Computed values

With DFT (r2SCAN), we obtain for Co2PtAl4 (Imm2) a density of states within about 0.2 eV of the Fermi energy of 0.439 states/eV per atom.
Calculations on Cu2Sb-type MnAlGe (+1% [100] uniaxial strain) with DFT (LDA) yield a density of states within about 0.2 eV of the Fermi energy of 0.622 states/eV per atom, a near-EF spin polarization of -21.39 % and a maximum site-projected spin moment of 2.115 Bohr magnetons. Experiment gives unstrained MnAlGe (Cu2Sb type, P4/nmm) an ordered moment of 1.7 μB (for Mn, M(I) site).
Calculations on Co2Al3 (P-3m1) with DFT-PBEsol yield a density of states within about 0.2 eV of the Fermi energy of 0.792 states/eV per atom.
Calculations on Zr2TiCN2 (P3m1) (under +1.2% shear between [0001] and [1-100]) with hybrid DFT (HSE06) yield a density of states within about 0.2 eV of the Fermi energy of 0.241 states/eV per atom.
With DFT-PBEsol, we obtain for TiMo (C2/m) a density of states within about 0.2 eV of the Fermi energy of 1.262 states/eV per atom, a polycrystalline shear modulus in the Voigt-Reuss-Hill approximation of 45.52 GPa, a Young's modulus (Voigt–Reuss–Hill average) of 126.0 GPa, a Poisson's ratio νH in the Hill approximation of 0.385, a polycrystalline P-wave velocity of 5.613 km s⁻¹ and a polycrystalline transverse sound velocity of 2.431 km s⁻¹.
With SCAN, we obtain for La4InSnGe4 (P4/m) (remark: doubtful) a density of states within about 0.2 eV of the Fermi energy of 0.467 states/eV per atom.
Calculations on TiFeGe (P63/mmc) with MGGAC yield a density of states within about 0.2 eV of the Fermi energy of 0.671 states/eV per atom.
With LAK, we obtain for Pt4NiCu5 (P4/mmm) a density of states within about 0.2 eV of the Fermi energy of 0.801 states/eV per atom, a near-EF spin polarization of -33.29 % and a maximum site-projected spin moment of 0.712 Bohr magnetons.
Calculations on Pt2CuGa (P4/mmm) with hybrid DFT (HSE06) yield a density of states within about 0.2 eV of the Fermi energy of 0.168 states/eV per atom.
Calculations on Hg3SnSe2Te2 (P4mm) with SCAN yield a density of states within about 0.2 eV of the Fermi energy of 0.395 states/eV per atom.
With DFT (LDA), we obtain for RuWPtAl (F-43m) a density of states within about 0.2 eV of the Fermi energy of 1.142 states/eV per atom and an average vF of 2.137 10⁵ m/s.
With DFT-PBEsol, we obtain for Y6Sc2CN (P4/mmm) (fixed Y6Ga2CN cell) a density of states within about 0.2 eV of the Fermi energy of 1.302 states/eV per atom.
Calculations on LaTiO3 (Imma) (fixed LaGaO3 cell) with DFT-PBEsol yield a density of states within about 0.2 eV of the Fermi energy of 0.438 states/eV per atom.
Calculations on MoSnS2Se2 (C2/m) with DFT (r2SCAN) yield a density of states within about 0.2 eV of the Fermi energy of 0.417 states/eV per atom.
Calculations on TiMnPt2 (P4/mmm) (fixed ZrMnPt2 cell) with SCAN+rVV10 (remark: doubtful) yield a density of states within about 0.2 eV of the Fermi energy of 0.715 states/eV per atom, an average vF of 2.813 10⁵ m/s, a near-EF spin polarization of -80.50 % and a maximum site-projected spin moment of 3.739 Bohr magnetons.
With SOGGA, we obtain for Pd2InBi3 (Amm2) a density of states within about 0.2 eV of the Fermi energy of 0.512 states/eV per atom.
With DFT-PBEsol, we obtain for Ag3Ga (Pm-3m) a density of states within about 0.2 eV of the Fermi energy of 0.320 states/eV per atom, an average vF of 11.05 10⁵ m/s, a polycrystalline shear modulus in the Voigt-Reuss-Hill approximation of 26.90 GPa, a Young's modulus (Voigt–Reuss–Hill average) of 74.66 GPa, an elastic tensor component C11 of 126.7 GPa and an elastic tensor component C12 of 102.8 GPa.
Calculations on FePt3 (I4/mmm) with mBEEF yield a density of states within about 0.2 eV of the Fermi energy of 0.908 states/eV per atom, an average vF of 2.991 10⁵ m/s, a near-EF spin polarization of -4.03 % and a maximum site-projected spin moment of 3.424 Bohr magnetons. As measured, FePt3 (Cu3Au type, Pm-3m) has an ordered moment of 3.3 μB (for Fe, 0 K, saturation moment).
Calculations on CoNi3GeSi3 (R3) (+1.5% biaxial strain parallel to (0001)) with DFT (LDA) yield a density of states within about 0.2 eV of the Fermi energy of 0.376 states/eV per atom.
Calculations on Rb2CuPo2 (Ibam) with DFT-PBEsol yield a density of states within about 0.2 eV of the Fermi energy of 0.847 states/eV per atom.
Calculations on Co2Nb3Ge4 (C2/m) with DFT (r2SCAN) yield a density of states within about 0.2 eV of the Fermi energy of 0.479 states/eV per atom, a near-EF spin polarization of 1.13 % and a maximum site-projected spin moment of 0.789 Bohr magnetons.
Calculations on CuAl6 (I4/mmm) (-2.25% biaxial strain in the (001) plane, other dimensions held) with OFR2 yield a density of states within about 0.2 eV of the Fermi energy of 0.352 states/eV per atom.
Calculations on Y4SeO2 (R-3m) (+1% biaxial strain parallel to (11-20)) with r²SCAN+SOC yield a density of states within about 0.2 eV of the Fermi energy of 0.434 states/eV per atom.
Calculations on NbPt (P2/m) (+2.25% shear strain between [001] and [010]) with mBEEF yield a density of states within about 0.2 eV of the Fermi energy of 0.502 states/eV per atom, a strain energy of 2.492 meV per atom and a σ_shear of 2.235 GPa.